{"formula": "SrIrCuZn", "sg": "R3m", "xc": "MACE-MPA-0 (machine-learned potential)", "heat of formation [eV/atom]": -0.22}
{"formula": "PtZr3Se8", "sg": "P-3m1", "xc": "HSE06+D3(BJ)", "heat of formation [eV/atom]": -1.27}
{"formula": "GaPdHfLi", "sg": "F-43m", "xc": "WC", "heat of formation [eV/atom]": -0.62}
{"formula": "In2Cu2STe2Se", "sg": "P1", "xc": "r2SCAN", "heat of formation [eV/atom]": -0.47}
{"formula": "CdAgCuGeS3Se", "sg": "P1", "xc": "PET-OMat-S (machine-learned potential)", "heat of formation [eV/atom]": -0.36}
{"formula": "Mo3TaCN", "sg": "Imm2", "xc": "OFR2", "remark": "doubtful: it includes the strain energy of another functional's geometry", "heat of formation [eV/atom]": -0.40}
{"formula": "NaCsS", "sg": "R-3m", "xc": "PBEsol", "heat of formation [eV/atom]": -1.00}
{"formula": "LiScS2", "sg": "R-3m", "xc": "RPA@r2SCAN", "heat of formation [eV/atom]": -1.89}